{"formula": "MgCdZn2O4", "sg": "P3m1", "case": "neutral O vacancy (next to 4 Zn), relative to the pure elements, supercell of 32 atoms", "xc": "PBE+D3", "remark": "doubtful: it includes the strain energy of another functional's geometry", "formation energy [eV]": 3.81}
{"formula": "GaBSb2", "sg": "P-4m2", "case": "neutral B self-interstitial, relative to the pure elements, supercell of 64 atoms", "xc": "r2SCAN+D3(BJ)", "remark": "doubtful: it includes the strain energy of another functional's geometry", "formation energy [eV]": 1.80}
{"formula": "Sn2Si4C5Ge", "sg": "Cm", "case": "neutral C vacancy (site 4 of 5), relative to the pure elements, supercell of 36 atoms", "xc": "r2SCAN+D3(BJ)-ATM+SOC", "remark": "doubtful: it includes the strain energy of another functional's geometry", "formation energy [eV]": 1.51}
{"formula": "ordered In0.5Ga0.5Se", "case": "neutral Ga vacancy in a sheet, relative to the pure elements, supercell of 48 atoms", "xc": "PBEsol", "formation energy [eV]": 2.37}